Formula & System & Method & Remark & Result \\
\hline
gas-phase reaction Al(dmap)I2 → Al(CH3N(CH2)CH3)I2 + CH3CHO & dmap: 1-dimethylamino-2-propoxide & r2SCAN+rVV10//PBE0-D3(BJ) & not checked against measurements & molar reaction enthalpy at 298 K 269.9 kJ mol⁻¹ \\
gas-phase reaction HfI4 + Si(OH)(NH2)3 → Hf(OSi(NH2)3)I3 + HI & second reactant: a molecular model of a silanol on nitride; surface modeled: silicon nitride & ωB97M-V//ωB97X-D3(BJ) & not checked against measurements; the new group bends back onto the metal, which a surface may not allow & ΔH of reaction at 298 K -71.1 kJ mol⁻¹; ΔrG(100 °C, 1 bar) -59.9 kJ mol⁻¹; ΔrG(200 °C, 1 bar) -56.5 kJ mol⁻¹; ΔrG(300 °C, 1 bar) -53.1 kJ mol⁻¹; ΔrG(400 °C, 1 bar) -49.8 kJ mol⁻¹ \\
formation of SiH3N(CH2)(CH3) and CH4 from SiH3N(CH3)2 and CH3 via gas-phase abstraction & - & PW6B95-D3(BJ)//ωB97X-D3(BJ) & - & ΔH of reaction at 298 K -62.8 kJ mol⁻¹ \\
formation of WBr4 and CH3Br from WBr5 and CH3 via gas-phase abstraction & - & CCSD(T)//ωB97X-D3(BJ) & the same calculation in ωB97M-V missed its lab check on transition metals' reaction enthalpies; strong spin-orbit coupling is left out & ΔH of reaction at 298 K -103.8 kJ mol⁻¹ \\
gas-phase reaction Ni(CH2CHCH2)2 → Ni + CH2CHCH2CH2CHCH2 & - & optB88-vdW//PBE0-D3(BJ) & not checked against measurements; a ground state's spin is unsure & molar reaction enthalpy at 298 K 348.9 kJ mol⁻¹ \\
gas-phase oxidative addition Ir(acac)(cod) + H2O → IrH(acac)(cod)(OH) & acac: acetylacetonate, cod: 1,5-cyclooctadiene & r2SCAN-D4//ωB97X-D3(BJ) & the same calculation in ωB97M-V missed its lab check on transition metals' reaction enthalpies & ΔH of reaction at 298 K 22.4 kJ mol⁻¹ \\
gas-phase reaction CH3CH(CH3)NC(CH3)NC(CH3)CH3 → CH3CH(CH3)NCCH2 + CH3C(CH3)NH & - & ωB97M-V//PBE0-D3(BJ) & not checked against measurements & molar reaction enthalpy at 298 K 127.0 kJ mol⁻¹ \\
gas-phase reaction Ru(C6H6)(tmm) → Ru(C6H6) + tmm & tmm: trimethylenemethane & CCSD(T)//PBE0-D3(BJ) & not checked against measurements; a species has a lower, rearranged form & molar reaction enthalpy at 298 K 524.4 kJ mol⁻¹ \\